Task: estimate the transition-state theory on rev-vdW-DF2//r2SCAN+rVV10 (no better than guessing on published processes) result for the initial uptake of tricarbonyl(2,3-dimethylbutadiene)ruthenium with no inhibitor on bare WC(0001), ending in W versus methylated amorphous SiO2 (a model of SiOCH), with 2.8 Si-CH3 and 1.4 OH per nm² (precursor supplied at 10 Pa) (remark: this method missed its lab check on sticking probabilities; first steps on ideal surfaces, not a film's selectivity; one patch of a glass that a learned potential made; the limits are for a further step that takes 1 s or no time; the slab may have a lower form; this approach missed its lab check on selectivity; uptake on SiOCH may be too low; uptake on WC(0001) may be too high).
Answer: lower-bound log₁₀ uptake-rate ratio, WC(0001)/SiOCH, at 250 °C 12.6, lower-bound log₁₀ uptake-rate ratio, WC(0001)/SiOCH, at 350 °C 11.6, upper limit of log10 of the uptake rate on WC(0001) over that on SiOCH at 250 °C 15.0 and upper limit of log10 of the uptake rate on WC(0001) over that on SiOCH at 350 °C 14.0